Relaxed structures from a DFT study of the reaction NH3 → NH2* + H* (dissociative adsorption) on bare GaN(10-10)

They can include metastable forms and reference structures, such as a clean host or a free molecule. Learned potentials proposed many of the starting structures, and made any amorphous part.

A slab (Ga48H3N49), relaxed in r2SCAN+rVV10 with the first 48 atoms held:
100
Lattice="10.8451 0 0 -4.9375 9.0948 0 0 0 25" pbc="T T F"
N 8.517 0.959 6
N 0.464 2.475 6
N 3.256 3.991 6
N 6.048 5.507 6
N -2.005 7.022 6
N 0.787 8.538 6
Ga 1.319 0.9 6.248
Ga 4.111 2.416 6.248
Ga 6.903 3.932 6.249
Ga -1.15 5.448 6.248
Ga 1.642 6.963 6.248
Ga 4.434 8.479 6.248
Ga 6.825 0.746 6.797
Ga -1.228 2.262 6.797
Ga 1.564 3.777 6.797
Ga 4.356 5.293 6.797
Ga -3.697 6.809 6.797
Ga -0.904 8.325 6.797
N 3.105 0.939 6.881
N 5.897 2.455 6.882
N -2.155 3.97 6.882
N 0.637 5.486 6.881
N 3.429 7.002 6.881
N -4.624 8.518 6.881
N 7.118 0.207 8.729
N -0.935 1.723 8.729
N 1.857 3.238 8.729
N 4.649 4.754 8.729
N -3.404 6.27 8.729
N -0.612 7.786 8.729
Ga -0.011 0.02 8.779
Ga 2.781 1.536 8.779
Ga 5.574 3.052 8.779
Ga -2.48 4.567 8.779
Ga 0.313 6.083 8.779
Ga 3.105 7.599 8.779
N 1.699 0.199 9.649
Ga 8.215 1.515 9.622
N 4.491 1.715 9.649
Ga 0.163 3.03 9.622
N 7.283 3.232 9.65
Ga 2.955 4.546 9.622
N -0.77 4.747 9.649
Ga 5.747 6.062 9.622
N 2.023 6.262 9.649
Ga -2.306 7.577 9.622
N 4.815 7.778 9.649
Ga 0.486 9.093 9.622
Ga 1.394 0.762 11.501
N 8.523 0.964 11.481
Ga 4.186 2.278 11.506
N 0.465 2.473 11.476
Ga 6.984 3.786 11.511
N 3.249 3.988 11.481
Ga -1.07 5.301 11.509
N 6.05 5.502 11.478
Ga 1.72 6.816 11.511
N -2.003 7.019 11.478
Ga 4.509 8.342 11.506
N 0.79 8.534 11.478
Ga 6.809 0.779 12.339
Ga 4.337 5.325 12.338
Ga -3.711 6.836 12.343
Ga -0.919 8.352 12.342
N 3.091 0.959 12.398
Ga -1.233 2.304 12.37
N 5.88 2.479 12.403
Ga 1.532 3.804 12.37
N -2.17 4 12.403
N 0.62 5.514 12.403
N 3.417 7.03 12.402
N -4.633 8.541 12.398
N 7.125 0.181 14.237
N -0.919 1.71 14.239
N 1.858 3.218 14.239
N 4.667 4.734 14.237
N -3.389 6.249 14.242
N -0.603 7.762 14.243
Ga 2.799 1.522 14.301
Ga 5.591 3.025 14.334
Ga -2.437 4.538 14.339
Ga 0.314 6.031 14.339
Ga 3.117 7.57 14.334
Ga 5.898 9.093 14.301
Ga 8.139 1.663 14.843
Ga 2.871 4.691 14.843
Ga 5.339 0.149 14.862
Ga 5.667 6.214 14.862
Ga -2.386 7.725 14.867
N 1.692 0.212 15.15
N 4.481 1.722 15.139
Ga 0.107 3.132 15.088
N 7.285 3.235 15.131
N 2.019 6.263 15.131
N 4.815 7.791 15.139
N -0.772 4.751 15.163
H 1.082 1.337 16.519
N 0.605 2.213 16.849
H -0.194 1.966 17.423
H 1.245 2.748 17.426

A slab (Ga48H3N49), relaxed in r2SCAN+rVV10 with the first 48 atoms held:
100
Lattice="10.8451 0 0 -4.9375 9.0948 0 0 0 25" pbc="T T F"
N 8.517 0.959 6
N 0.464 2.475 6
N 3.256 3.991 6
N 6.048 5.507 6
N -2.005 7.022 6
N 0.787 8.538 6
Ga 1.319 0.9 6.248
Ga 4.111 2.416 6.248
Ga 6.903 3.932 6.249
Ga -1.15 5.448 6.248
Ga 1.642 6.963 6.248
Ga 4.434 8.479 6.248
Ga 6.825 0.746 6.797
Ga -1.228 2.262 6.797
Ga 1.564 3.777 6.797
Ga 4.356 5.293 6.797
Ga -3.697 6.809 6.797
Ga -0.904 8.325 6.797
N 3.105 0.939 6.881
N 5.897 2.455 6.882
N -2.155 3.97 6.882
N 0.637 5.486 6.881
N 3.429 7.002 6.881
N -4.624 8.518 6.881
N 7.118 0.207 8.729
N -0.935 1.723 8.729
N 1.857 3.238 8.729
N 4.649 4.754 8.729
N -3.404 6.27 8.729
N -0.612 7.786 8.729
Ga -0.011 0.02 8.779
Ga 2.781 1.536 8.779
Ga 5.574 3.052 8.779
Ga -2.48 4.567 8.779
Ga 0.313 6.083 8.779
Ga 3.105 7.599 8.779
N 1.699 0.199 9.649
Ga 8.215 1.515 9.622
N 4.491 1.715 9.649
Ga 0.163 3.03 9.622
N 7.283 3.232 9.65
Ga 2.955 4.546 9.622
N -0.77 4.747 9.649
Ga 5.747 6.062 9.622
N 2.023 6.262 9.649
Ga -2.306 7.577 9.622
N 4.815 7.778 9.649
Ga 0.486 9.093 9.622
Ga 1.394 0.762 11.501
N 8.523 0.964 11.481
Ga 4.186 2.278 11.506
N 0.465 2.473 11.476
Ga 6.984 3.787 11.511
N 3.249 3.988 11.481
Ga -1.07 5.301 11.509
N 6.05 5.502 11.478
Ga 1.72 6.816 11.511
N -2.003 7.019 11.478
Ga 4.509 8.342 11.506
N 0.79 8.534 11.478
Ga 6.81 0.779 12.338
Ga 4.337 5.325 12.338
Ga -3.712 6.836 12.343
Ga -0.919 8.352 12.342
N 3.091 0.959 12.398
Ga -1.233 2.303 12.37
N 5.881 2.479 12.402
Ga 1.532 3.804 12.37
N -2.17 4 12.403
N 0.62 5.514 12.403
N 3.417 7.03 12.402
N -4.633 8.541 12.398
N 7.125 0.18 14.237
N -0.918 1.71 14.239
N 1.858 3.217 14.239
N 4.667 4.734 14.237
N -3.389 6.249 14.243
N -0.603 7.762 14.242
Ga 2.799 1.522 14.301
Ga 5.591 3.025 14.334
Ga -2.437 4.538 14.339
Ga 0.314 6.031 14.339
Ga 3.117 7.57 14.334
Ga 5.899 9.093 14.301
Ga 8.139 1.663 14.843
Ga 2.872 4.691 14.843
Ga 5.339 0.148 14.862
Ga 5.667 6.214 14.862
Ga -2.386 7.724 14.867
N 1.692 0.212 15.149
N 4.481 1.722 15.139
Ga 0.107 3.132 15.088
N 7.285 3.235 15.131
N 2.019 6.263 15.131
N 4.815 7.79 15.139
N -0.772 4.751 15.163
H 1.084 1.338 16.519
N 0.603 2.211 16.849
H -0.197 1.96 17.42
H 1.238 2.749 17.43

A slab (Ga48H3N49), relaxed in r2SCAN+rVV10 with the first 48 atoms held:
100
Lattice="10.8451 0 0 -4.9375 9.0948 0 0 0 25" pbc="T T F"
N 8.517 0.959 6
N 0.464 2.475 6
N 3.256 3.991 6
N 6.048 5.507 6
N -2.005 7.022 6
N 0.787 8.538 6
Ga 1.319 0.9 6.248
Ga 4.111 2.416 6.248
Ga 6.903 3.932 6.249
Ga -1.15 5.448 6.248
Ga 1.642 6.964 6.248
Ga 4.434 8.479 6.248
Ga 6.825 0.746 6.797
Ga -1.228 2.262 6.797
Ga 1.564 3.777 6.797
Ga 4.356 5.293 6.797
Ga -3.697 6.809 6.797
Ga -0.904 8.325 6.797
N 3.105 0.939 6.881
N 5.898 2.455 6.882
N -2.156 3.97 6.882
N 0.637 5.486 6.881
N 3.429 7.002 6.882
N -4.624 8.518 6.882
N 7.118 0.207 8.729
N -0.935 1.723 8.729
N 1.857 3.238 8.729
N 4.649 4.754 8.729
N -3.404 6.27 8.729
N -0.612 7.786 8.729
Ga -0.011 0.02 8.779
Ga 2.781 1.536 8.779
Ga 5.574 3.052 8.779
Ga -2.48 4.567 8.779
Ga 0.313 6.083 8.779
Ga 3.105 7.599 8.779
N 1.699 0.199 9.649
Ga 8.215 1.515 9.622
N 4.491 1.715 9.649
Ga 0.162 3.03 9.622
N 7.283 3.232 9.65
Ga 2.955 4.546 9.622
N -0.77 4.747 9.649
Ga 5.746 6.062 9.622
N 2.023 6.262 9.649
Ga -2.306 7.578 9.622
N 4.815 7.778 9.649
Ga 0.486 9.093 9.622
Ga 1.4 0.754 11.51
N 8.509 0.957 11.481
Ga 4.19 2.269 11.509
N 0.466 2.47 11.478
Ga 6.981 3.785 11.511
N 3.258 3.987 11.478
Ga -1.075 5.31 11.506
N 6.05 5.503 11.478
Ga 1.717 6.825 11.501
N -1.999 7.027 11.481
Ga 4.509 8.342 11.506
N 0.789 8.535 11.476
Ga 9.598 2.293 12.338
Ga 1.549 3.804 12.342
Ga 4.342 5.32 12.343
Ga -3.712 6.842 12.338
Ga 6.793 0.773 12.37
N 3.091 0.968 12.403
N 5.881 2.483 12.403
N -2.167 3.998 12.403
N 0.628 5.509 12.397
N 3.414 7.022 12.397
Ga -0.909 8.366 12.37
N 6.204 8.542 12.402
N 7.119 0.185 14.239
N -0.917 1.702 14.237
N 1.872 3.217 14.243
N 4.659 4.73 14.243
N 7.448 6.243 14.237
N -0.595 7.773 14.239
Ga 2.824 1.506 14.338
Ga 5.575 2.999 14.339
Ga 8.378 4.538 14.334
Ga 0.314 6.061 14.301
Ga 3.122 7.585 14.301
Ga -4.93 9.088 14.334
Ga 8.133 1.659 14.843
Ga -2.383 7.726 14.843
Ga 0.083 3.182 14.862
Ga 2.875 4.692 14.868
Ga 5.663 6.211 14.863
Ga 5.368 0.1 15.088
N 1.701 0.203 15.131
N 7.279 3.231 15.13
N -0.769 4.758 15.139
N 2.016 6.275 15.149
N 4.805 7.785 15.139
N 4.489 1.719 15.163
H 1.405 7.4 16.52
N 0.93 8.277 16.85
H 0.132 8.032 17.427
H 1.572 8.813 17.424

A slab (Ga48H3N49), relaxed in r2SCAN+rVV10 with the first 48 atoms held:
100
Lattice="10.8451 0 0 -4.9375 9.0948 0 0 0 25" pbc="T T F"
N 8.517 0.959 6
N 0.464 2.475 6
N 3.256 3.991 6
N 6.048 5.507 6
N -2.005 7.022 6
N 0.787 8.538 6
Ga 1.319 0.9 6.248
Ga 4.111 2.416 6.248
Ga 6.903 3.932 6.249
Ga -1.15 5.448 6.248
Ga 1.642 6.963 6.248
Ga 4.434 8.479 6.248
Ga 6.825 0.746 6.797
Ga -1.228 2.262 6.797
Ga 1.564 3.777 6.797
Ga 4.356 5.293 6.797
Ga -3.697 6.809 6.797
Ga -0.904 8.325 6.797
N 3.105 0.939 6.881
N 5.897 2.455 6.882
N -2.155 3.97 6.882
N 0.637 5.486 6.881
N 3.429 7.002 6.881
N -4.624 8.518 6.881
N 7.118 0.207 8.729
N -0.935 1.723 8.729
N 1.857 3.238 8.729
N 4.649 4.754 8.729
N -3.404 6.27 8.729
N -0.612 7.786 8.729
Ga -0.011 0.02 8.779
Ga 2.781 1.536 8.779
Ga 5.574 3.052 8.779
Ga -2.48 4.567 8.779
Ga 0.313 6.083 8.779
Ga 3.105 7.599 8.779
N 1.699 0.199 9.649
Ga 8.215 1.515 9.622
N 4.491 1.715 9.649
Ga 0.163 3.03 9.622
N 7.283 3.232 9.65
Ga 2.955 4.546 9.622
N -0.77 4.747 9.649
Ga 5.747 6.062 9.622
N 2.023 6.262 9.649
Ga -2.306 7.577 9.622
N 4.815 7.778 9.649
Ga 0.486 9.093 9.622
Ga 1.398 0.753 11.505
N 8.508 0.959 11.482
Ga 4.186 2.278 11.493
N 0.465 2.469 11.481
Ga 6.983 3.786 11.507
N 3.257 3.992 11.48
Ga -1.079 5.309 11.508
N 6.053 5.504 11.483
Ga 1.718 6.824 11.506
N -2.001 7.028 11.479
Ga 4.511 8.344 11.509
N 0.789 8.535 11.468
Ga 9.594 2.291 12.348
Ga 1.54 3.816 12.338
Ga 4.338 5.337 12.34
Ga 6.796 0.753 12.379
N 3.105 0.967 12.396
N 5.873 2.471 12.4
N 8.672 3.995 12.406
N 0.62 5.512 12.396
Ga -3.705 6.844 12.355
N 3.414 7.032 12.399
Ga -0.897 8.351 12.374
N -4.635 8.545 12.404
N 7.1 0.193 14.238
N -0.921 1.697 14.246
N 1.877 3.208 14.239
N 4.666 4.725 14.243
N -0.593 7.789 14.219
Ga 2.768 1.481 14.266
Ga 5.624 3.035 14.27
Ga 8.38 4.538 14.344
Ga 0.308 6.075 14.324
N -3.386 6.251 14.257
Ga 3.111 7.597 14.329
Ga -4.927 9.085 14.34
Ga 2.866 4.711 14.837
Ga 8.129 1.64 14.869
Ga 0.083 3.178 14.867
Ga 5.669 6.214 14.871
Ga -2.35 7.722 14.897
N 1.708 0.203 15.134
N 4.5 1.702 15.107
N 7.277 3.224 15.138
N -0.768 4.75 15.126
N 2.014 6.273 15.112
N 4.809 7.783 15.129
Ga 0.484 9.066 15.237
H 4.335 1.972 16.077
N 0.489 8.518 17.005
H 1.062 7.695 17.156
H 5.676 0.111 17.704

A slab (Ga48H3N49), relaxed in r2SCAN+rVV10 with the first 48 atoms held:
100
Lattice="10.8451 0 0 -4.9375 9.0948 0 0 0 25" pbc="T T F"
N 8.517 0.959 6
N 0.464 2.475 6
N 3.256 3.991 6
N 6.048 5.507 6
N -2.005 7.022 6
N 0.787 8.538 6
Ga 1.319 0.9 6.248
Ga 4.111 2.416 6.248
Ga 6.903 3.932 6.249
Ga -1.15 5.448 6.248
Ga 1.642 6.964 6.248
Ga 4.434 8.479 6.248
Ga 6.825 0.746 6.797
Ga -1.228 2.262 6.797
Ga 1.564 3.777 6.797
Ga 4.356 5.293 6.797
Ga -3.697 6.809 6.797
Ga -0.904 8.325 6.797
N 3.105 0.939 6.881
N 5.898 2.455 6.882
N -2.156 3.97 6.882
N 0.637 5.486 6.881
N 3.429 7.002 6.882
N -4.624 8.518 6.882
N 7.118 0.207 8.729
N -0.935 1.723 8.729
N 1.857 3.238 8.729
N 4.649 4.754 8.729
N -3.404 6.27 8.729
N -0.612 7.786 8.729
Ga -0.011 0.02 8.779
Ga 2.781 1.536 8.779
Ga 5.574 3.052 8.779
Ga -2.48 4.567 8.779
Ga 0.313 6.083 8.779
Ga 3.105 7.599 8.779
N 1.699 0.199 9.649
Ga 8.215 1.515 9.622
N 4.491 1.715 9.649
Ga 0.162 3.03 9.622
N 7.283 3.232 9.65
Ga 2.955 4.546 9.622
N -0.77 4.747 9.649
Ga 5.746 6.062 9.622
N 2.023 6.262 9.649
Ga -2.306 7.578 9.622
N 4.815 7.778 9.649
Ga 0.486 9.093 9.622
Ga 1.392 0.756 11.514
N 8.533 0.964 11.452
Ga 4.178 2.277 11.491
N 0.446 2.466 11.506
Ga 6.992 3.792 11.502
N 3.242 3.983 11.48
Ga -1.079 5.301 11.518
N 6.062 5.508 11.481
Ga 1.714 6.823 11.5
N -1.991 7.034 11.504
Ga 4.519 8.347 11.502
N 0.778 8.529 11.452
Ga 6.814 0.774 12.3
Ga 4.343 5.32 12.323
N 3.106 0.963 12.414
Ga 9.569 2.268 12.415
N 5.87 2.479 12.374
Ga 1.526 3.813 12.351
N 8.673 3.99 12.415
N 0.617 5.522 12.412
Ga -3.705 6.849 12.362
N 3.428 7.01 12.361
Ga -0.881 8.358 12.4
N -4.639 8.551 12.422
N 7.142 0.175 14.048
Ga 5.648 3.05 14.242
N 4.657 4.723 14.228
Ga 3.125 7.588 14.247
Ga 2.763 1.485 14.279
N 9.851 1.68 14.339
N 1.862 3.208 14.263
Ga 0.316 6.067 14.348
N -3.378 6.245 14.259
N -0.551 7.817 14.331
Ga 10.831 0.003 14.368
Ga 8.37 4.501 14.354
Ga 2.86 4.718 14.838
Ga 0.052 3.155 14.894
Ga 5.669 6.206 14.863
Ga -2.361 7.723 14.891
Ga 5.575 0.06 15.129
Ga 8.023 1.522 15.127
N 4.514 1.697 15.102
N -0.773 4.75 15.139
N 2.029 6.297 15.116
N 4.795 7.768 15.13
N 1.704 0.203 15.153
N 7.261 3.219 15.151
H 4.385 1.995 16.068
N 6.897 0.456 16.62
H 2.427 8.701 16.93
H 6.611 0.962 17.453
